With DFT (PBEsol), we obtain for cesium tin fluoride(0 1 0) in Pnma (6.8 Å thick) an ionisation energy of 4.49 eV.
With hybrid DFT (HSE06), we obtain for SnSi6C(0 1 0) in Cm (5.5 Å thick) an ionisation energy of 5.12 eV.
Calculations on the (11-20) surface of MgHfAs2 in R3m (5.7 Å film) with r²SCAN+SOC yield an ionisation energy of 4.59 eV.
Calculations on the (001) surface of HgP2 in P43212 (14.7 Å film) with hybrid DFT (HSE06) yield an ionisation energy of 5.12 eV.
Calculations on a sheet of TaGaOCl4 with HLE17 yield an ionisation energy of 8.88 eV.
Calculations on red lead(1 0 0) in Pbam (17.0 Å thick) with vdW-DF3-opt1 yield an ionisation energy of 6.22 eV.
Calculations on Zr2N2O(1 0 0) in I4/mmm (8.0 Å thick) with r²SCAN+rVV10 yield an ionisation energy of 4.91 eV.
With hybrid DFT (HSE06), we obtain for copper(II) tantalate(1 0 0) in Imm2 (8.5 Å thick) an ionisation energy of 8.04 eV.
With BEEF-vdW, we obtain for a sheet of ZrTi2Sn2Se10 an ionisation energy of 5.97 eV.
With HISS+SOC, we obtain for the (100) surface of Ba4PBiO in I4mm (5.1 Å film) an ionisation energy of 2.03 eV.
With DFT (r2SCAN), we obtain for the (010) surface of Cd4HgS4Se in Cm (4.2 Å film) an ionisation energy of 6.05 eV.
Calculations on the (100) surface of BZrN2Cl in I-4m2 (5.9 Å film) with HSE06@PBE yield an ionisation energy of 6.83 eV.